optB88-vdW//rev-vdW-DF2 predicts that SiH4* dissociation into SiH3* and H* on the Si-terminated (112) surface of tetragonal WSi2 with 14.5 preadsorbed O atoms per nm² (1.24 nm² surface supercell) (remark: the same calculation in rev-vdW-DF2 missed its lab check on clean surfaces' barriers; the layer has a lower arrangement that the search missed; the barrier may be too high, as the path starts above the reactants' lowest state; the surface itself rearranges; the layer rearranges into a higher form than its reference, and a lower one may exist; may include a further rebuilding of the surface) has a transition-state level on the energy profile, with the gas-phase reactant as zero of 1.95 eV. LDA on r2SCAN+rVV10 geometries gives V_O at the 180° domain wall parallel to (010) in the polar orthorhombic Pca2₁ phase of Hf0.5Zr0.5O2 (with the tetragonal pattern kept and the polar layers in register, cations ordered in planes that alternate along c, at -2% biaxial strain across the polar axis, charge 0, defect at (0.25, 0.75, 0.25) of the non-polar parent's cell, 3-fold O site, one defect per 53 Å² of wall) (remark: not checked against measurements) a defect binding energy at the domain wall, where positive values favor binding of 0.063 eV and an unsigned energy difference of the defect between the two domains of 0.001 eV. r2SCAN+rVV10//rev-vdW-DF2 predicts that CH3CH2O adsorbed on Ir(111) precovered with 1.9 (EtCp) per nm² (1.61 nm² cell) (remark: the same calculation in rev-vdW-DF2 missed its lab check on clean surfaces) has a formation energy (gas-phase references: CH4, H2O, H2) of 1.57 eV. r2SCAN on HSE06 geometries predicts that Ge on Y's site next to a vacancy of O in cubic Y2O3 [Ia-3] (charge -2, spin 1/2, on the Y site with 6 O at a mean 2.28 Å, about C1 symmetry) has a total germanium spin population of 0.62 electrons, a total oxygen spin population of 0.24 electrons and a total yttrium spin population of 0.14 electrons. HSE gives one H atom captured in an O vacancy in a-InSnZnO_x (In:Sn:Zn = 3:1:2) (avg. over sites) (remark: a learned potential made the glass; not checked against measurements) an energy change per H on filling the vacancy from H2 gas (negative if energy is released), charge state +2 when empty and +1 when filled, E_F = E_C of -0.01 eV. TASK on r2SCAN geometries gives hexagonal InN (P63mc) in which Te substitutes for 1.39% of the N (dopant concentration 4.5×10²⁰ cm⁻³) (periodic charge-neutral doping, pristine r2SCAN lattice constants, SOC not included) (remark: the same calculation in HSE06 missed its lab check) a Fermi level position with respect to the valence band edge (E_F − E_v) of 1.746 eV, a blue shift of the absorption edge of 1.267 eV, an electron optical effective mass of 0.309 mₑ and an ω_p (unscreened) of 1.41 eV. a mean-field microkinetic model on r2SCAN+rVV10//rev-vdW-DF2 (worse than guessing on published processes) gives thermal ALD of Cu on Cu(111) from CpCu(P(CH3)3), then NH3 (doses: 10 Pa for 2 s then 100 Pa for 10 s, with 5 s purges) (remark: this model missed its lab check; the precursor already loosens a ligand as it lands; the model has no sink for the precursor's carbon, so any that stays limits growth; no growth of Cu; that may be false, as this functional puts deposition too far uphill) a net number of Cu atoms deposited per unit area per cycle at 100 °C of 0.00 atoms/nm². r2SCAN on r2SCAN+rVV10 geometries gives a C atom (bonded to 3 H and O) of intact adsorbed MeOH on bare β-Si3N4(10-10) (coverage 0.76 per nm²) (remark: less sure, as electrons probably drifted into a level that the hole pulls down) a final-state partial charge on C from Bader analysis, including the charge of the core hole of -0.65 e and an adsorbate Bader electron gain in the core-hole state (overstates charge transfer) of 0.19. r2SCAN on HSE06 geometries gives C on Si's site next to Zr on Si's site in α-quartz SiO2 [P3221] (charge -1, spin 1/2, about C1 symmetry, nucleus: Si with 4 O at 1.61 to 1.63 Å, 2.57 Å from the atom with the most spin) (remark: a lower, rearranged state exists; the isotropic part lacks core polarization) a ²⁹Si isotropic hf coupling (A_xx + A_yy + A_zz)/3 of -6.88 MHz and an axial component b of the ²⁹Si hyperfine tensor (A∥ = a + 2b) of -1.38 MHz. r2SCAN+rVV10 predicts that rock salt Zn0.67Mg0.33O with Se on 4.17% of the anion sites (cell and ions relaxed to zero stress, single Zn32Mg16O46Se2 SQS cell) has a Bader charge of Zn (average) of 1.29 e, a Bader charge of Mg (average) of 1.75 e, a Bader charge of O (average) of -1.47 e and a Bader charge of Se (average) of -0.87 e. HSE predicts that N on O's site next to interstitial Cu in alpha-Al2O3 [R-3c] (charge +3, spin 3/2, about C1 symmetry, nucleus: Cu with 5 O at 1.91 to 1.98 Å, 1 N at 1.93 Å and 1 Al at 2.28 Å, part of the defect, 1.93 Å from the atom with the most spin) (remark: transition-metal guests' couplings missed their lab check; the orbital term is left out, and may be large) has a dipolar ⁶³Cu hyperfine coupling A_dip (A∥ = A_iso + 2A_dip) of -17.3 MHz. r2SCAN on HSE06 geometries predicts that a N_{Ge}-Al_{Ge} pair in diamond-cubic Ge [Fd-3m] (at the measured lattice, charge -1, spin 1/2, about Cs symmetry, nucleus: Ge with 4 Ge at 2.44 to 2.45 Å, 2.45 Å from the atom with the most spin, mean of 2 alike) (remark: this charge is never the stable one; the isotropic part lacks core polarization) has an isotropic ⁷³Ge hyperfine constant of -6.70 MHz and an anisotropic ⁷³Ge hyperfine coupling constant b (A∥ = a + 2b) of -1.91 MHz. r2SCAN with semicore states gives a Ga atom (bonded to 5 O at 1.85 to 2.14 Å) in amorphous mixed oxide of indium, gallium and zinc in the atomic proportions 1:2:1 (defect-free, melt-quenched sample 7) (remark: such values missed their lab check; a learned potential made the glass) a ⁷¹Ga NMR quadrupolar coupling parameter C_Q of -24.8 MHz. r²SCAN predicts that a Si_{In}-Mg_{In} pair in zinc-blende InP [F-43m] (charge 0, Cs symmetry, local vibrational mode: the 12th highest of 12 found about its light atoms, in a phonon gap) (remark: its lab check passed, but had no case like this; further local modes may be missing) has a harmonic vibrational frequency shift on substituting ³⁰Si for the defect's ²⁸Si of -0.6 cm^-1 and a change in harmonic vibrational wavenumber when magnesium-26 replaces magnesium-24 in the defect center of -2.3 cm^-1. r²SCAN predicts that an O atom (bonded to 3 Ga; 2.50 Å from the defect) at an O vacancy (charge +2; the missing O was bonded to 1 In and 2 Ga; nearest metals Ga at 1.7 Å, Ga at 2.0 Å, In at 2.5 Å, Ga at 3.0 Å and Ga at 3.0 Å) in indium gallium oxide (amorphous, 1 In per 2 Ga) (remark: not checked against measurements; a learned potential made the glass; without the cell's charged background, about 0.2 eV higher per unit of positive charge; with the core hole its sign may differ) has an initial-state O 1s core-level binding energy shift relative to the O average in the defect-free film of 1.20 eV and an initial-state O 1s core-level binding energy shift relative to the same atom in the defect-free structure of 0.45 eV. r²SCAN predicts that an O atom (bonded to 1 Ga and 2 Zn; 3.19 Å from the defect) at an O vacancy holding one H (charge +1; as H on metal; the missing O was bonded to 1 Ga and 2 Zn; nearest metals Ga at 1.7 Å, Zn at 2.0 Å, Zn at 2.1 Å, Ga at 3.0 Å and Zn at 3.4 Å) in amorphous Ga-Zn oxide (Ga:Zn = 1:2) (remark: not checked against measurements; a learned potential made the glass; without the cell's charged background, about 0.2 eV higher per unit of positive charge; with the core hole its sign may differ) has an initial-state O 1s core-level binding energy shift relative to the O average in the defect-free film of 0.14 eV and an initial-state O 1s core-level binding energy shift relative to the same atom in the defect-free structure of 0.32 eV. PBEsol ΔSCF on r2SCAN geometries gives a Ti atom (bonded to 6 N at 1.96 to 2.34 Å; bonded to the added N; 0.3 Å into the electrode from the electrode's outer plane) at N on O's site (1.5 Å into the monoclinic HfO2(010) from the electrode's outer plane) in a stack of O-enriched TiN(001)/monoclinic HfO2(010)/TiN(001) heterostructure (O excess of 7.5 nm⁻²) (remark: atoms' shifts narrowly missed their lab check; one small model of the interface; includes a wider rearrangement of the stack) a Ti 2p CLS vs. the same atom with the defect absent of -0.57 eV, an initial-state component of the Ti 2p CLS vs. the same atom in the defect-free cell of -0.47 eV and a screening part of the defect-induced Ti 2p core-level shift (same atom, with vs. without the defect) of -0.10 eV. r2SCAN molecular dynamics predicts that one impact of a neutral 15 eV Ar atom on GaN(0001) with an Cl to top-Ga ratio of 3:4 (incident along the surface normal, impact point 0.1 Å from the centre of the widest gap among the topmost atoms, path 0.89 Å from Ga at 0.1 Å below the top and 0.96 Å from N at 0.7 Å below the top, substrate at 0 K) (remark: one trajectory, not a mean) has a largest depth attained by Ar along the inward normal from the uppermost host atom (negative above it) of -1.00 Å, a distance of closest approach between the projectile and any Cl atom of 2.34 Å, a distance of closest approach between the projectile and any Ga atom of 1.81 Å, a distance of closest approach between the projectile and any N atom of 2.19 Å, a highest single-atom nitrogen recoil energy in the target of 0.40 eV and a highest single-atom gallium recoil energy in the target of 2.48 eV. HSE predicts that an O atom (bonded to 1 H at 0.96 Å, 1 Zn at 2.11 Å and 2 In at 2.16 to 2.25 Å; bonded to the added H; 2.1 Å into the amorphous InGaZnO4 from the interface) at a Ga vacancy with added 3 H (charge 0; 3.0 Å into the amorphous InGaZnO4 from the interface) in a stack of amorphous InGaZnO4 capped with amorphous SiO2 (remark: one small model of the interface; includes a wider rearrangement of the stack; an unsure alignment; atoms move off their sites) has an oxygen partial atomic charge (IAO scheme, ground state) of -0.83 e. harmonic transition-state theory on RPBE//rev-vdW-DF2 predicts that the reaction NiCp(NO)* → Ni(Cp)* + NO* on Al/Ni-terminated NiAl(110) precovered with 3.0 (Cp) per nm² (1.64 nm² cell) (remark: may be too fast, as any rise to the separated fragments isn't counted; the reactant is unbound in this method, so this means little) has a log10 k_f(200 °C) in s⁻¹ of 4.6, a log10 k_f(300 °C) in s⁻¹ of 6.1 and a log10 k_f(400 °C) in s⁻¹ of 7.1. r2SCAN with HSE06 band edges predicts that the point defect Ni_{Zr} in ordered PbZr0.5Ti0.5O3 [R3m] (remark: this method missed its lab check on levels) has a zero-phonon energy for electron capture at a centre of charge 0 of 2.80 eV, a lattice relaxation energy for electron capture by the 0 charge state of 1.15 eV, a ⟨ħω⟩ (e⁻ capture, initial q = 0) of 61 meV, a classical activation energy for non-radiative electron capture by a centre of charge 0 of 0.60 eV and a free-to-bound emission linewidth at room temperature (electron capture in charge state 0) of 0.69 eV. TASK predicts that Ga vacancy near the pseudomorphic Al0.25Ga0.75N/GaN(0001) interface (interface 2: N-polar GaN(000-1) against Al0.25Ga0.75N, site 1.6 Å into GaN with 4 N neighbours) (remark: one site in one model; a broken-symmetry spin state; the same calculation in HSE06 missed its lab check) has an effective U for charge state 0 of 0.81 eV. r²SCAN predicts that an O vacancy near the SiO2/polar-Al0.25Ga0.75N interfaces (5.9 Å into the amorphous SiO2 from interface 1, the metal face, (0001), of Al0.25Ga0.75N against SiO2, total charge 0, reaction: among the atoms of Si-Si + a free H atom, a step that forms Si-H) (remark: one path at one site in one model; not checked against measurements) has an E_FS relative to neutral site + free H atom of -3.18 eV. optB88-vdW//rev-vdW-DF2 predicts that Al(CH3)2 adsorbed on the Al/Sc-terminated (111) surface of Al3Sc precovered with 2.5 Me-amd per nm² (2.03 nm² cell, Me-amd: N,N'-dimethylacetamidinate) (remark: the same calculation in rev-vdW-DF2 missed its lab check on clean surfaces) has a reaction energy of formation from solid aluminum, gaseous CH4 and gaseous H2 of 0.06 eV. rev-vdW-DF2 predicts that C2H4 overlayer on Rh(100) (1.16 nm² surface supercell) has a work function Φ at 0.9 nm⁻² of 5.03 eV, a layer-averaged Bader charge of the adsorbates at a surface density of 0.9 nm⁻² of -0.09 e, a work function Φ at 1.7 nm⁻² of 4.78 eV, a layer-averaged Bader charge of the adsorbates at a surface density of 1.7 nm⁻² of -0.11 e, a work function Φ at 2.6 nm⁻² of 4.58 eV and a layer-averaged Bader charge of the adsorbates at a surface density of 2.6 nm⁻² of -0.13 e. rev-vdW-DF2//r2SCAN+rVV10 gives the etch step (*Si)(*SiH)2Si(NH2) + H2O(g) → (*Si)(*SiH)Si(NH2)(OH) + *SiH2 (H2O breaking the Si-Si chain bond) on Si(110) surface with each topmost Si atom bonded to one H atom (1.25 nm² supercell) (remark: r2SCAN+rVV10 missed its lab check on barriers) an E_act (adsorbed reactants → TS) of 2.09 eV, a transition-state energy minus the sum of the isolated reactant energies of 1.80 eV and a reverse activation energy of 1.40 eV. LAK on r2SCAN geometries gives an O atom (bonded to 1 In and 2 Zn; to 2 In and 2 Zn without the defect; 2.39 Å from the defect) at an O vacancy holding two H (charge +2; as one H on metal and a hydroxyl; the missing O was bonded to 4 In; nearest metals In at 2.2 Å, In at 2.2 Å, In at 2.5 Å, Zn at 3.0 Å and In at 3.1 Å) in amorphous mixed oxide of indium, gallium and zinc in the atomic proportions 2:1:3 (remark: such values missed their lab check; a learned potential made the glass; includes a lasting rearrangement of the glass) a nuclear quadrupole coupling constant C_Q of ¹⁷O of 4.00 MHz. rev-vdW-DF2//r2SCAN+rVV10 gives the etch step Cl2(g) → Cl (on 1 Hf and 1 O) + Cl (on 2 Hf), with the surface's Hf-O formed, and Hf-O parted (Cl2 breaking its Cl-Cl bond) on bare monoclinic HfO2(001) (1.06 nm² cell) (remark: not checked against measurements; a barrierless path may exist; a higher saddle may lie on the way; the saddle covers only a later part of the step; the saddle may be that of another motion; the surface is metastable, as it has a lower form) an activation energy referenced to the starting configuration of the path of 0.14 eV, a relative energy of the transition state, with the separated reactants as zero of -1.13 eV and an effective barrier, defined as the largest rise from any state to a later state of 0.14 eV. optB88-vdW//rev-vdW-DF2 gives SiH4* dissociation to SiH3* and H* on the Co/Si-terminated CoSi(100) surface at a preadsorbed CH2CHCH2 coverage of 3.4 nm⁻² (1.17 nm² surface supercell) (remark: not checked against measurements; the layer rearranges into a higher form than its reference, and a lower one may exist; it may split as it lands) a reaction energy with each species adsorbed separately of -0.08 eV. rev-vdW-DF2 gives the reaction Cu(acac)2* → Cu(acac)* + acac* on Al-terminated θ-CuAl2(001) precovered with 2.7 CH3CH(CH2)CH3 per nm² (1.83 nm² cell, acac: acetylacetonate) (remark: the surface itself rearranges; the layer rearranges into a higher form than its reference, and a lower one may exist; the search may have missed a lower arrangement of the layer) a ZPVE correction to the forward barrier height of -0.01 eV. r2SCAN on r2SCAN+rVV10 geometries gives a surface In atom (bonded to 5 O, and to Cl of the adsorbate; 1.3 Å below the adsorbate-free surface's top heavy atom) beside reacted TaCl5 (split into Cl4Ta (on In and O) and Cl (on In)) on adsorbate-free In2O3(111) in the bixbyite structure (adsorbed at an areal density of 0.56/nm²) (remark: other products may be lower) a Bader charge on In in the ground state of 1.90 e and a final-state partial charge on In from Bader analysis, including the charge of the core hole of 2.31 e. HSE06-D3(BJ)//r2SCAN+rVV10 gives the reaction Sr* + 2 F* + 2 HI(g) → Sr vacancy + SrI2(g) + 2 HF(g) at a top Sr atom (originally bonded to 7 F) on SrF2(111) (surface unit cell of 1.29 nm²) (remark: r2SCAN+rVV10 missed its lab check on which materials etch) a net reaction energy per atom removed of 5.66 eV.